triclinic ScGaAl6N8 (space group P1, No. 1)
functional: DFT-PBEsol
remark: doubtful
hole eff. mass (directional harmonic avg.): 2.028 mₑ